compound, symmetry, system, functional, remark, result, expt.
Y4AgAl3, Pmm2, -, GGA-PBEsol, -, density of states within about 0.2 eV of the Fermi level 0.983 states/eV per atom, -
CuFeCl₃I, P1, -, GGA-PBEsol, not the ground state, net moment 0.8 μB per atom, -
Ag2HgSnSe4, Pmn21, +2% uniaxial strain along [001], SOGGA, -, "energy relative to the unstrained cell 1.916 meV/atom; uniaxial stress, positive in tension 1.154 GPa", -
InSnSb, F-43m, -, HSE06, -, energy of formation 0.2 eV per atom, -
Ga₂TeSe₄, I4/m, +2% uniaxial strain along [001], CAM-B3LYP, -, volume 29 Å³ per atom, -
Ag₂MgSiO₄, I-4, -, HSE06, -, computed band gap 2.4 eV, -
W₂MoCo₂Si₄, P3m1, -, PET-OMat-S (machine-learned potential), without LO-TO splitting, top optical phonon 349 cm⁻¹, -
TaNbPt8, Cmmm, -, HSE06, "doubtful: the average over energy may be far from the value at the Fermi level itself, and can even change the other way", density of states within about 0.2 eV of the Fermi level 0.752 states/eV per atom, -
Hf₇Ni₆, R-3m, -, HSE06, -, density of states within about 0.4 eV of the Fermi level 0.711 states/eV per atom, -
oxygen, C2/m, at 6 GPa, r²SCAN+D3(BJ), -, volume 9 Å³ per atom, -
Al₂NbVO₈, Pmma, +1.2% biaxial strain in the (001) plane, HSE06, -, "computed smallest direct gap 4.624 eV; energy relative to the unstrained cell 1.081 meV/atom; mean in-plane stress, positive in tension 1.329 GPa", -
double perovskite Sr₂CrNbO₆, -, spins ferromagnetic, PBEsol+U, -, net moment 0.3 μB per atom, -
LaPS, Pnma, -1.5% uniaxial strain along [100], HSE06, -, longest distance from S to its first shell of neighbours 3.024 Å; mean transverse strain 0.304 %, -
Ba₂HfO₄, I4/mmm, -, GGA-PBEsol, -, static permittivity 33, -
AuPbAs, P2₁3, -, HSE06, -, density of states within about 0.4 eV of the Fermi level 0.380 states/eV per atom; shear modulus (Hill average) 13.38 GPa; Young's modulus (Hill average) 37.74 GPa; elastic constant C11 106.7 GPa; elastic constant C12 51.81 GPa; elastic constant C44 7.90 GPa, -
rock-salt GaP, Fm-3m, -, RPA@r²SCAN, -, energy of formation 0.0 eV per atom, "GaP (cubic, F-43m): formation enthalpy = -102.5 kJ/mol (298 K)"